Computed values

Task: estimate the HSE06 result for cubic W2Rh in No. 227.
Answer: electronic density of states near the Fermi level (within about 0.2 eV) 0.450 states/eV per atom, modulus of rigidity (Hill average) 84.28 GPa, E_Hill 228.6 GPa, C11 376.4 GPa, C12 209.9 GPa and C44 84.99 GPa

Q: What does r²SCAN give for rhombohedral Ga4AlAs3Sb2 in No. 160 ((10-10)-plane biaxial strain: +2.4%) (remark: without LO-TO splitting)?
A: The highest-frequency Γ mode without LO–TO splitting is 347 cm-1.

Q: What does r²SCAN give for monoclinic Sr2CaAu3Si6 in No. 12 (in the unit cell of Sr2CaPd3Si6) (remark: doubtful: it relaxed to a cell whose proportions differ from the given one's by over 8%)?
A: The electronic density of states near the Fermi level (within about 0.4 eV) is 0.280 states/eV per atom.

Task: estimate the r²SCAN result for triclinic AlPOTeSe2 in No. 1.
Answer: static ε_r 7.8